{"formula": "tetragonal WMoRh2", "sg": "P4/mmm, No. 123", "xc": "SCAN", "density of electronic states g(E) within roughly 0.2 eV on either side of the Fermi level [states/eV per atom]": 0.427, "average electron speed at the Fermi level [10⁵ m/s]": 7.677}